Pbam PbZrO$_{3}$(100) on a Fd-3m Ge(100) substrate, lattice match 3 / r2SCAN+rVV10 / work of separation: 0.509 J/m² / shortest distance across: 1.96 Å / interface dipole: -1.18 eV
I-43d Y$_{2}$C$_{3}$(100) on a Fm-3m TiN(100) substrate / r2SCAN+rVV10 / work of separation: 1.23 J/m² / shortest distance across: 1.95 Å / contact potential: 0.116 eV
Fm-3m BaO(100) on a Cmce Ba$_{2}$PdF$_{6}$(100) substrate / r2SCAN+rVV10 / work of separation: 0.652 J/m² / shortest distance across: 2.57 Å / interface dipole: -1.32 eV
Fm-3m Al(100) on a Fm-3m SnTe(100) substrate / r2SCAN+rVV10 (remark: this method failed a lab check: work of separation) / work of separation: 0.784 J/m²
Rh(111) in contact with Bi$_{2}$O$_{3}$(−101) (bismite structure) / r2SCAN+rVV10 (remark: this method failed a lab check: a work of adhesion's change between two substrates) / work of separation: 1.13 J/m² / work of adhesion (at most twice the metal's surface energy): 1.13 J/m² / contact angle: 125 degrees
Fdd2 Sr$_{3}$P$_{4}$(110) on a Pa-3 PtP$_{2}$(100) substrate / r2SCAN+rVV10 / work of separation: 1.32 J/m² / shortest distance across: 2.24 Å / interface dipole: -2.19 eV
P63/mmc PtSn(10-10) on Fm-3m ZrB12(100) / r2SCAN+rVV10 / work of separation: 1.83 J/m² / shortest distance across: 2.32 Å / contact potential: -0.323 eV
Fm-3m Cs$_{2}$GeF$_{6}$(110) on a Pnma YF$_{3}$(010) substrate / r2SCAN+rVV10 / work of separation: 0.392 J/m² / shortest distance across: 2.40 Å / interface dipole: -1.26 eV
In(101) in contact with MgO(110) (rock salt structure) / r2SCAN+rVV10 (remark: this method failed a lab check: a work of adhesion's change between two substrates) / work of separation: 1.17 J/m² / work of adhesion (at most twice the metal's surface energy): 1.03 J/m² / contact angle: 0 degrees
Fm-3m MgO(100) on a Fm-3m BaO(100) substrate / r2SCAN+rVV10 / work of separation: 0.470 J/m² / shortest distance across: 2.13 Å / interface dipole: 1.06 eV
Cu$_{3}$Au(111) in contact with Li$_{2}$CO$_{3}$(001) (zabuyelite structure) / r2SCAN+rVV10 (remark: this method failed a lab check: a work of adhesion's change between two substrates) / work of separation: 0.420 J/m² / work of adhesion (at most twice the metal's surface energy): 0.418 J/m² / contact angle: 138 degrees
I4/mcm Fe2B(001) on Pna21 ZnSiN2(010) / r2SCAN+rVV10 (remark: this method failed a lab check: work of separation) / work of separation: 3.17 J/m²